First-principles data

When a neutral iron antisite on the cobalt site (Fe_{Co}) (8-fold site) in trigonal AlCoFe (space group P3m1, no. 156) (36-atom supercell) is calculated with mBEEF (remark: doubtful: a reported test of magnetic order or of stability may not show what is said of it), the near-Fermi-level density of states (DOS, window half-width ≈ 0.4 eV) is 0.549 states/eV per atom, the spin polarization ratio near the Fermi energy is -28.51 % and the total magnetic moment per cell is 40.9 Bohr magnetons.
We ran PBEsol on a neutral ruthenium antisite on the titanium site (Ru_{Ti}) (site 2 of 4) in tetragonal Ru₂Ti₃ (space group P4/mmm, no. 123) (40-atom supercell) and found that its near-Fermi-level density of states (DOS, window half-width ≈ 0.4 eV) is 0.581 states/eV per atom.
We ran PBEsol on Ga substituting for In in Pd2Au3In (space group Fddd) (25% Ga) and found that its near-Fermi-level density of states (DOS, window half-width ≈ 0.4 eV) is 0.354 states/eV per atom.
When a neutral vacancy on the hafnium sublattice (V_{Hf}) (site 3 of 4) in trigonal Hf₄S₃Se₃Te₂ (space group P3m1, no. 156) (36-atom supercell) is calculated with rev-vdW-DF2, the near-Fermi-level density of states (DOS, window half-width ≈ 0.4 eV) is 0.155 states/eV per atom.
We ran r2SCAN on a neutral vacancy on the zinc sublattice (V_{Zn}) (12-fold site) in hexagonal ScZn₂ (space group P6₃/mmc, no. 194) (36-atom supercell) and found that its near-Fermi-level density of states (DOS, window half-width ≈ 0.4 eV) is 0.759 states/eV per atom.
When indium on the gallium site (In_{Ga}) in orthorhombic Au₂BaGaGe (space group Cmme, no. 67) (sublattice concentration 1/6) is calculated with r2SCAN, the near-Fermi-level density of states (DOS, window half-width ≈ 0.4 eV) is 0.470 states/eV per atom.
We ran r2SCAN on scandium on the hafnium site (Sc_{Hf}) in tetragonal Ga₅HfRu (space group P4/mmm, no. 123) (sublattice concentration 1/4) and found that its near-Fermi-level density of states (DOS, window half-width ≈ 0.4 eV) is 0.322 states/eV per atom.
When a neutral vacancy on the lanthanum sublattice (V_{La}) in tetragonal AsLaORh (space group P4/nmm, no. 129) (32-atom supercell) is calculated with PBEsol, the near-Fermi-level density of states (DOS, window half-width ≈ 0.4 eV) is 0.351 states/eV per atom.
When rhombohedral Co₃NiTi₂ (space group R3̄m, no. 166) is calculated with MVS (remark: doubtful: the cells may be in different spin or electronic states, so their differences needn't come from the stated change), the near-Fermi-level density of states (DOS, window half-width ≈ 0.4 eV) is 1.355 states/eV per atom.
We ran PBEsol on a neutral Mg-on-Cu antisite in Mg7CuO8 (space group P4/mmm) (64-atom cell) and found that its near-Fermi-level density of states (DOS, window half-width ≈ 0.4 eV) is 0.148 states/eV per atom.
When trigonal Co₅Ni₃Ru₂ (space group P3m1, no. 156) is calculated with r2SCAN, the near-Fermi-level density of states (DOS, window half-width ≈ 0.4 eV) is 0.976 states/eV per atom, the spin polarization ratio near the Fermi energy is -34.48 % and the max. atomic spin moment ms is 2.024 Bohr magnetons.
We ran r2SCAN on Hf2Ti2Cr3N7 (space group R3m) (remark: doubtful) and found that its near-Fermi-level density of states (DOS, window half-width ≈ 0.4 eV) is 0.274 states/eV per atom, its spin polarization ratio near the Fermi energy is -33.84 % and its max. atomic spin moment ms is 2.464 Bohr magnetons.
When AgZn2Ga (space group R3m) is calculated with LDA, the near-Fermi-level density of states (DOS, window half-width ≈ 0.4 eV) is 0.283 states/eV per atom.
We ran mBEEF on cubic Nb₃Te (space group Pm3̄n, no. 223) and found that its near-Fermi-level density of states (DOS, window half-width ≈ 0.4 eV) is 0.481 states/eV per atom.
We ran r2SCAN on orthorhombic GaHfV (space group Imma, no. 74) and found that its near-Fermi-level density of states (DOS, window half-width ≈ 0.4 eV) is 0.876 states/eV per atom.
We ran PBEsol on gallium on the boron site (Ga_{B}) in orthorhombic BCuTi (space group Cmcm, no. 63) (sublattice concentration 1/10) and found that its near-Fermi-level density of states (DOS, window half-width ≈ 0.4 eV) is 0.338 states/eV per atom.